When SiF4 adsorbed on bare Si(100), with buckled dimers (p(2×2)) (coverage 0.85 per nm², intact) is calculated with r2SCAN+rVV10 (remark: at best metastable, as a reacted form is lower in r2SCAN+rVV10), the closest nonbonded contact between adsorbate F and surface Si is 3.29 angstrom and the largest adsorption-induced change in Si-F bond length is 0.006 angstrom.
We ran r2SCAN+rVV10 on C2F6 adsorbed on α-cristobalite SiO2(101) with 4.9 single silanols per nm² (coverage 0.61 per nm², intact) and found that its closest nonbonded contact between adsorbate F and surface Si is 3.28 angstrom, its largest adsorption-induced change in C-F bond length is -0.003 angstrom and its largest change in C–C bond distance upon adsorption is 0.003 angstrom.